First-principles data

Formula; Space group; Case; Functional; Remark; Result
pristine β-Ga2O3(010); -; "etch step *Ga + *OH + HCl(g) → *Ga-Cl + H2O(g) (HCl turning OH into H2O; once the site has reacted with 1 HCl), 1.37 nm² slab model"; r²SCAN+rVV10; "not checked against measurements; includes a rearrangement after desorption; the surface is metastable, as it has a lower form"; desorption energy of the gaseous product 1.44 eV
diffusion of the interstitial Al along the Σ13 (510)[001] symmetric tilt grain boundary in rock-salt TiN; -; -; DFT (r2SCAN); not checked against measurements; migration barrier (along [001]) 0.66 eV
F-terminated m-HfO2(-111) (18.3 F nm⁻²); -; "reaction Hf(CH3CN)* + CH3CN(g) → Hf(CH3CN)2* at a top Hf atom (originally bonded to 6 F; already out on the surface, 6.3 Å from its lattice site), on a reconstructed surface, cell area 1.31 nm²"; RPBE//r²SCAN+rVV10; "not checked against measurements; the surface has many rebuilt forms, and lower ones may exist; the surface is metastable, as it has a lower form"; reaction energy of the ligand's uptake -1.03 eV
amorphous HfO2 with 6.7 OH/nm²; -; reaction O-H* + TaCl5 → O-TaCl4* + HCl (first ligand exchange), lateral cell area of 1.19 nm²; ωB97M-V//r²SCAN+rVV10; "r2SCAN+rVV10 missed its lab check on barriers; a higher saddle may lie on the way; one patch of a glass that a learned potential made; the saddle covers only a later part of the step; the saddle covers only part of the step; the saddle may be that of another motion"; reverse barrier (largest rise from a minimum to a saddle) 1.04 eV
amorphous In-Ga-O with In:Ga = 1:1; -; "Ga atom (bonded to 4 O; 3.42 Å from the defect) at an O vacancy holding two H (charge +2; as one H on metal and a hydroxyl; the missing O was bonded to 2 In and 2 Ga; nearest metals Ga at 2.0 Å, In at 2.3 Å, Ga at 2.3 Å, In at 3.0 Å and In at 3.3 Å)"; DFT (r2SCAN); "such values missed their lab check; a learned potential made the glass"; "quadrupole coupling C_Q of ⁷¹Ga -16.1 MHz; field-gradient asymmetry η 0.80"
bimolecular gas-phase exchange reaction SiH(CH3)3 + SiH3N(CH3)2 → SiH(CH3)2(N(CH3)2) + SiH3CH3; -; -; ωB97X-D3(BJ); -; "Si-C distance (reacting bond in the first reactant) 1.87 Å; Si-C Mayer bond order (reacting bond in the first reactant) 1.11; Hirshfeld charge on the Si in the first reactant 0.36 e; Si-N distance (reacting bond in the second reactant) 1.72 Å; Si-N Mayer bond order (reacting bond in the second reactant) 1.11; Hirshfeld charge on the Si in the second reactant 0.34 e"
H at an interstitial site in a-SnO2; -; -; DFT (r2SCAN); "a learned potential made the glass; not checked against measurements; the RPA puts such levels lower in energy"; standard deviation over samples of the transition level (+1/-1, between each charge's most stable site, counting only the hydride at -1) 0.06 eV
Zr in place of one Mo atom 0.7 Å below the Mo(111) surface; -; -; rev-vdW-DF2; this method missed its lab check on pure metals; "substitution energy (Zr taken from solid Zr, Mo returned to solid Mo) -0.31 eV; segregation energy (from the like site 5.2 Å deep, negative if this site is favored) -0.37 eV"
V_As near the Al0.25Ga0.75As/GaAs(001) interface, with the Al0.25Ga0.75As pseudomorphic; -; z = 2.1 Å into Al0.25Ga0.75As, with z = 0 at interface 1, site surrounded by 1 Al and 3 Ga nearest neighbours; DFT (r2SCAN); "one site in one model; not converged with the cell's size; the same calculation in HSE06 missed its lab check"; "effective correlation energy U (charge 0) -0.01 eV; effective correlation energy U (charge -1) 0.44 eV; effective correlation energy U (charge -2) -0.03 eV"
amorphous In-Zn-O with In:Zn = 1:2; -; "O atom (bonded to 2 In and 2 Zn; 2.48 Å from the defect) at interstitial H (charge -1; as a hydroxyl; nearest metals Zn at 2.2 Å, In at 2.5 Å, Zn at 2.5 Å, Zn at 2.6 Å and Zn at 2.7 Å)"; HSE06 on r²SCAN geometries; "such values missed their lab check; a learned potential made the glass; it may ionize in a larger cell; metals trap two of the electrons, and in HSE06 such forms are almost never as stable as charge +1; includes a lasting rearrangement of the glass"; quadrupole coupling C_Q of ¹⁷O 2.98 MHz
fluorinated (111)-oriented slab of bixbyite Y2O3 with 3.1 × 10¹⁴ fluorine atoms per cm²; -; reaction Y* + 3 F* + 2 Si(CH3)3(OCH3)(g) → Y vacancy + YF(OCH3)2(g) + 2 SiF(CH3)3(g) at a top Y atom (originally bonded to 3 O and 3 F), A = 1.94 nm² per surface cell; r²SCAN+rVV10; this method missed its lab check on which materials etch; overall reaction energy per atom removed 8.80 eV
α-quartz SiO2; P3221; F on O's site next to a vacancy of O, net spin 0 μB at charge +3 and 1 μB at charge +2, in a metastable form at charge +2; HISS; "one charge is never the lowest (negative U); the pair isn't bound at some charges; an unsure charge correction; such values missed their lab check"; relaxation energy (charge +3, from the geometry of charge +2) 2.39 eV
cubic BAs; F-43m; C on As's site next to C on As's site, charge 0, atom: C with 4 B at 1.59 to 1.79 Å, part of the defect; r²SCAN ΔSCF; "such values missed their lab check; one k-point can split like atoms by about 0.3 eV"; "core-level C 1s binding-energy shift (relative to C on As's site at charge -1) 0.53 eV; initial-state part of the C 1s shift (relative to C on As's site at charge -1) 0.50 eV; final-state (screening) part of the C 1s shift (relative to C on As's site at charge -1) 0.03 eV"
H/Si0.5Ge0.5(100)-(2×1) with 1 H on every dimer atom; -; reaction Si-H* + InMe3 → Si-InMe2* + CH4 (ligand exchange on a hydrogen-ended surface), lateral cell area of 1.22 nm²; r²SCAN+rVV10; one random arrangement of the alloy; "H-C distance at the transition state (a bond that the reaction forms) 1.61 Å; In-Si distance at the transition state (a bond that the reaction forms) 2.95 Å; Si-H distance at the transition state (a bond that the reaction breaks) 1.81 Å; In-C distance at the transition state (a bond that the reaction breaks) 2.39 Å; lower bound on the transition state's imaginary frequency 1147 cm-1"
Sc(OAc)3(g) dissociating to Sc(OAc)2(g) and OAc(g); -; -; ωB97M-V//ωB97X-D3(BJ); not checked against measurements; bond dissociation energy at 0 K 5.79 eV
clean Co(0001) single-crystal surface; -; ordered monolayer of the thiol C11H22S (R-SH → RS* + ½ H2, R = undec-10-enyl), 4.76 molecules/nm², 1 per cell; rev-vdW-DF2; "this kind of calculation missed its lab check; such changes were mostly too negative"; change in work function on coating -1.49 eV
amorphous In-Zn oxide (In:Zn = 1:3); -; "Zn atom (bonded to 4 O; 3.36 Å from the defect) at an O vacancy (charge 0; the missing O was bonded to 2 In and 1 Zn; nearest metals Zn at 1.2 Å, In at 1.9 Å, In at 2.1 Å, Zn at 3.2 Å and Zn at 3.4 Å)"; HSE06 on r²SCAN geometries; "such values missed their lab check; a learned potential made the glass"; quadrupole coupling C_Q of ⁶⁷Zn 24.5 MHz
reaction ScCp2* → Sc(cyclo[CCHCHCHCH])(Cp)* + H* on Sc/Si-terminated ScSi(010) (axes c < a < b); -; -; r²SCAN+rVV10//rev-vdW-DF2; the same calculation in rev-vdW-DF2 missed its lab check; activation barrier from the adsorbed reactant 0.74 eV
hexagonal La2O3; P-3m1; C on O's site, net spin 1 μB at charge +1 and 2 μB at charge 0, in a metastable form at charge 0; DD-r²SCAN; "one charge is never the lowest (negative U); from an extrapolated curve; such values missed their lab check"; "relaxation energy (charge 0, from the geometry of charge +1) 1.19 eV; Huang Rhys factor (charge 0, from the geometry of charge +1) 49"
Rh(cod)Cp adsorbed on Rh(211) precovered with 7.9 NH per nm²; -; 1.78 nm² cell, cod: 1,5-cyclooctadiene; optB88-vdW//rev-vdW-DF2; "the same calculation in rev-vdW-DF2 missed its lab check on clean surfaces; it binds differently on the clean surface"; change in adsorption energy from the clean surface (positive if weaker) 1.83 eV
bare GaAs(110); -; F atom (bonded to As of the surface) of reacted F2 (split into F (on As) and F (on Ga)), coverage 0.74 per nm²; r²SCAN ΔSCF on r²SCAN+rVV10 geometries; "not checked against measurements; other products may be lower"; "core-level F 1s binding-energy shift (relative to F bonded to F in gaseous F2) -7.37 eV; initial-state part of the F 1s shift (relative to F bonded to F in gaseous F2) -3.32 eV; final-state (screening) part of the F 1s shift (relative to F bonded to F in gaseous F2) -4.05 eV"
loss of H⁺ and H2O from the neutral complex [Bi(C6H5O7)(H2O)4] to form [Bi(C6H4O7)(H2O)3]⁻ in water; -; ligand, in any protonation state: citrate; ωB97M-V/SMD//B3LYP-D4 with 12 explicit outer waters; "this method missed its lab check; the method's mean absolute error on like measurements is 1.6 log units"; "pKa at 25 °C 4.5; standard Gibbs energy of reaction at 25 °C 25.7 kJ/mol"
clean Ge(100)-p(2×2) with buckled dimers; -; reaction MeOH → OMe* + H* (dissociative adsorption), lateral cell area of 1.28 nm²; rev-vdW-DF2//r²SCAN+rVV10; r2SCAN+rVV10 missed its lab check on barriers; "activation barrier (from the adsorbed state) 0.78 eV; transition-state energy (relative to the separated reactants) 0.10 eV; reverse barrier 1.02 eV"
the aqueous cleavage of the Si-Ge bond of SiH2(GeH3)-GeH3 (a cluster model of SiGe) by HF2⁻; -; no further explicit waters, etchant at 1 mol/L, associative path; ωB97M-V/SMD//B3LYP-D4; "this method missed its lab check; with so few waters the barrier may be far off; ωB97M-V's barriers for Ge and SiGe are far above those from measured etch rates"; "gas-phase electronic part of the Gibbs energy barrier at 25 °C -91.9 kJ/mol; continuum solvation part of the Gibbs energy barrier at 25 °C 117.9 kJ/mol; zero-point part of the Gibbs energy barrier at 25 °C 2.0 kJ/mol; thermal enthalpy part of the Gibbs energy barrier at 25 °C 4.0 kJ/mol; entropic (-TΔS) part of the Gibbs energy barrier at 25 °C 30.2 kJ/mol"
pristine amorphous Al2O3; -; etch step COF2(g) → COF (on 1 Al and 1 O) + F (on 1 Al), with the surface's O-Al parted (COF2 breaking its C-F bond), 1.11 nm² slab model; r²SCAN+rVV10; one patch of a glass that a learned potential made; "highest occupied level of the slab (before the step, relative to vacuum) -7.20 eV; lowest unoccupied level of the slab (before the step, relative to vacuum) -2.90 eV; change in the cell's outward dipole (with the products adsorbed, from the surface before the step) -0.13 e Å"
an extra Ni atom in amorphous SiOₓ with x = 1.5; -; charge 0, mean over cells' lowest sites; r²SCAN+rVV10 on r²SCAN geometries; "not checked against measurements; the glass is a bond-switching model"; "solution energy (against bulk Ni) 1.52 eV; solution energy (against a free Ni atom) -3.33 eV"
amorphous In-Ga-Zn oxide (In:Ga:Zn = 1:3:6); -; "Ga atom (bonded to 4 O; 2.76 Å from the defect) at interstitial H (charge +1; as a hydroxyl; nearest metals Zn at 2.4 Å, Zn at 2.4 Å, Zn at 2.6 Å, Ga at 2.8 Å and Zn at 2.8 Å)"; LAK on r²SCAN geometries; "such values missed their lab check; a learned potential made the glass; includes a lasting rearrangement of the glass"; quadrupole coupling C_Q of ⁷¹Ga -8.1 MHz
8.2 O atoms nm⁻² on initially bare CoSi2(111) ending in a Si-Co-Si trilayer; -; A = 1.10 nm² per surface cell; r²SCAN+rVV10; a rebuilt layer, which a real surface needn't reach; "mean Bader charge before the modification (surface Si bonded to 1 O of the added atoms) 0.41 e; mean Bader charge after the modification (surface Si bonded to 1 O of the added atoms) 1.29 e; mean length of the intact back bonds to Co before the modification (surface Si bonded to 1 O of the added atoms) 2.264 Å; mean length of the intact back bonds to Co after the modification (surface Si bonded to 1 O of the added atoms) 2.304 Å"
diffusion of the pair of substitutional Sn and a vacancy on Ni sites in bulk MnP-type NiSi; -; -; RPBE; "not checked against measurements; the defect's lowest form includes an antisite, and might come apart"; migration barrier 2.21 eV
hafnon (hafnium(IV) silicate); -; interstitial Mn (Mn_i); r²SCAN with HSE06 band edges; a lower state may be missing; "zero phonon line (hole capture at charge +1) 4.15 eV; relaxation energy (hole capture at charge +1) 0.97 eV; mean phonon energy (hole capture at charge +1) 69 meV; lower bound on the Huang Rhys factor (hole capture at charge +1) 14.0; classical barrier to nonradiative capture (hole capture at charge +1) 2.60 eV; emission width at 300 K (hole capture at charge +1) 0.66 eV"
Ru(PF3)2 adsorbed on CsCl-type RuSi(110), Ru/Si termination, Si precoverage 14.4 nm⁻²; -; lateral cell area: 0.97 nm²; rev-vdW-DF2; "the surface itself rearranges; the layer rearranges into a higher form than its reference, and a lower one may exist"; "net Bader charge on the adsorbate -0.63 e; work function change on adsorption 0.73 eV; highest harmonic wavenumber of the adsorbate 862 cm-1"
amorphous oxide with a metal composition of In:Ga:Zn = 1:4:1; -; "Ga atom (bonded to 4 O; 3.90 Å from the defect) at interstitial H (charge +1; as a hydroxyl; nearest metals Ga at 2.5 Å, Ga at 2.6 Å, Ga at 2.6 Å, Ga at 3.1 Å and Ga at 3.2 Å)"; HSE06 on r²SCAN geometries; "such values missed their lab check; a learned potential made the glass"; quadrupole coupling C_Q of ⁷¹Ga 17.2 MHz